Simulation summary

In3Ga2BN6 in P3m1, #156 (at a pressure of 7.5 GPa) was studied in DFT (PBE), where its (V − V_0)/V_0 equals -4.646 %.

Within DFT (PBE), In2PSb in R3m, #160 (at a pressure of 8 GPa) is found to have a (V − V_0)/V_0 of -12.26 %.

Within DFT (PBEsol), strontium aluminum zirconium oxide (SrAl2ZrO6) in R32, #155 (at a pressure of 4 GPa) is found to have a (V − V_0)/V_0 of -2.047 %.

scandium aluminum phosphide (Sc2AlP3) in P-6m2, #187 (at a pressure of 7.5 GPa) was studied in DFT (r2SCAN), where its (V − V_0)/V_0 equals -6.379 %.